Calculated properties

[r²SCAN] B2CoNi in Amm2, No. 38: mean Bader charge on cobalt atoms = 0.33 e, mean Bader charge on nickel atoms = 0.23 e, mean Bader charge on boron atoms = -0.28 e
[r2SCAN+rVV10] PtSb2Sr2 in C2/m, No. 12: mean Bader charge on strontium atoms = 1.40 e, mean Bader charge on platinum atoms = -1.24 e, mean Bader charge on antimony atoms = -0.78 e
[r²SCAN] Li2OPY in P4/mmm, No. 123: mean Bader charge on lithium atoms = 0.88 e, mean Bader charge on yttrium atoms = 1.91 e, mean Bader charge on phosphorus atoms = -2.04 e, mean Bader charge on oxygen atoms = -1.64 e
[r2SCAN+rVV10] At4InTl3 in I4/mmm, No. 139: mean Bader charge on thallium atoms = 0.52 e, mean Bader charge on indium atoms = 0.56 e, mean Bader charge on astatine atoms = -0.53 e
[r2SCAN+rVV10] BFO4Pb3 in Pbcm, No. 57: mean Bader charge on lead atoms = 1.38 e, mean Bader charge on boron atoms = 2.40 e, mean Bader charge on oxygen atoms = -1.42 e, mean Bader charge on fluorine atoms = -0.83 e
[r2SCAN+rVV10] Np2Rb3Te6Y in C2/m, No. 12: mean Bader charge on rubidium atoms = 0.78 e, mean Bader charge on yttrium atoms = 1.88 e, mean Bader charge on neptunium atoms = 1.69 e, mean Bader charge on tellurium atoms = -1.27 e
[r²SCAN] Nb3MoIr4 in Pmmm: mean Bader charge on niobium atoms = 1.30 e, mean Bader charge on molybdenum atoms = 0.67 e, mean Bader charge on iridium atoms = -1.14 e
[r2SCAN+rVV10] LiPmTe2 in R-3m, No. 166: mean Bader charge on lithium atoms = 0.91 e, mean Bader charge on promethium atoms = 1.75 e, mean Bader charge on tellurium atoms = -1.33 e
[r²SCAN] AuIrNiZn3Zr3 in P-6, No. 174: mean Bader charge on zirconium atoms = 1.64 e, mean Bader charge on nickel atoms = -1.28 e, mean Bader charge on iridium atoms = -1.99 e, mean Bader charge on gold atoms = -1.29 e, mean Bader charge on zinc atoms = -0.12 e
[r2SCAN+rVV10] C12H13NO4 in P-1, No. 2: mean Bader charge on carbon atoms = 0.41 e, mean Bader charge on hydrogen atoms = 0.10 e, mean Bader charge on oxygen atoms = -1.20 e, mean Bader charge on nitrogen atoms = -1.33 e
[r²SCAN] AgAu3Ca2Ge4 in P-4m2, No. 115: mean Bader charge on calcium atoms = 1.46 e, mean Bader charge on silver atoms = -0.22 e, mean Bader charge on gold atoms = -0.95 e, mean Bader charge on germanium atoms = 0.04 e
[r2SCAN+rVV10] ClF5NRe in P21/m, No. 11: mean Bader charge on rhenium atoms = 3.14 e, mean Bader charge on nitrogen atoms = -0.76 e, mean Bader charge on chlorine atoms = 0.59 e, mean Bader charge on fluorine atoms = -0.60 e
[r2SCAN+rVV10] C7H8N2S in P21/c: mean Bader charge on carbon atoms = 0.19 e, mean Bader charge on hydrogen atoms = 0.11 e, mean Bader charge on nitrogen atoms = -1.26 e, mean Bader charge on sulfur atoms = 0.29 e
[r²SCAN] Ge2NiSc2 in C2/m, No. 12: mean Bader charge on scandium atoms = 1.52 e, mean Bader charge on nickel atoms = -0.70 e, mean Bader charge on germanium atoms = -1.17 e
[r²SCAN] FrLiO4S in Pnma, No. 62: mean Bader charge on francium atoms = 0.92 e, mean Bader charge on lithium atoms = 0.91 e, mean Bader charge on sulfur atoms = 4.10 e, mean Bader charge on oxygen atoms = -1.48 e
[r²SCAN] Ba2Pt4AgIn3 in P-4m2: mean Bader charge on barium atoms = 1.35 e, mean Bader charge on platinum atoms = -1.08 e, mean Bader charge on silver atoms = -0.06 e, mean Bader charge on indium atoms = 0.56 e
[r²SCAN] Ir2PtSc3 in P4/mmm, No. 123: mean Bader charge on scandium atoms = 1.65 e, mean Bader charge on iridium atoms = -1.69 e, mean Bader charge on platinum atoms = -1.56 e
[r²SCAN] AgAuPdPt in R3m, No. 160: mean Bader charge on palladium atoms = 0.06 e, mean Bader charge on platinum atoms = -0.17 e, mean Bader charge on silver atoms = 0.20 e, mean Bader charge on gold atoms = -0.09 e
[r²SCAN] Pd6PtAu5 in Cmmm: mean Bader charge on palladium atoms = 0.09 e, mean Bader charge on platinum atoms = -0.15 e, mean Bader charge on gold atoms = -0.08 e
[r²SCAN] V2ZnAl in P4/mmm: mean Bader charge on vanadium atoms = 0.44 e, mean Bader charge on zinc atoms = -1.08 e, mean Bader charge on aluminum atoms = 0.21 e
[r2SCAN+U] BaCeO5Ti2 in P4/mmm, No. 123: mean Bader charge on barium atoms = 1.56 e, mean Bader charge on cerium atoms = 1.84 e, mean Bader charge on titanium atoms = 1.77 e, mean Bader charge on oxygen atoms = -1.39 e
[r2SCAN+U] RbCeSn2Br8 in P-1: mean Bader charge on rubidium atoms = 0.86 e, mean Bader charge on cerium atoms = 2.00 e, mean Bader charge on tin atoms = 1.21 e, mean Bader charge on bromine atoms = -0.66 e
[r²SCAN] Co3RuZr4 in Pmmm, No. 47: mean Bader charge on zirconium atoms = 1.40 e, mean Bader charge on cobalt atoms = -1.27 e, mean Bader charge on ruthenium atoms = -1.78 e
[r²SCAN] samarium gallium garnet (Sm3Ga5O12): mean Bader charge on samarium atoms = 2.23 e, mean Bader charge on gallium atoms = 1.95 e, mean Bader charge on oxygen atoms = -1.37 e